First-principles data

interstitial H2 in a-InGaZnO with In:Ga:Zn = 3:1:2 (Fermi level at the bottom of the conduction band, with H2 gas as the reference state) was studied in HISS (remark: a learned potential made the glass; not checked against measurements), where its SD of ΔE_f over void-adjacent sites (q = 0, no H2 dissociation) equals 0.15 eV.
An In atom (with a share of the trapped electrons; neighbours O at 2.20, 2.22, 2.23, 2.41 and 2.61 Å; nearest metal Ga at 2.82 Å; 6.3 Å from the defect) at an O vacancy holding one H (charge -1; as H on metal; the missing O was bonded to 3 In and 1 Ga; nearest metals Ga at 2.0 Å, In at 2.3 Å, In at 2.3 Å, In at 2.8 Å and Zn at 3.5 Å) in amorphous In-Ga-Zn oxide (In:Ga:Zn = 3:2:1) was studied in LAK on r2SCAN geometries (remark: such values missed their lab check, which had only other elements; a learned potential made the glass; it may ionize in a larger cell; metals trap two of the electrons, and in HSE06 such forms are almost never as stable as charge +1; includes a lasting rearrangement of the glass), where its QCC C_Q for In-115 equals 232 MHz and its asymmetry η_Q of the quadrupole coupling tensor equals 0.86.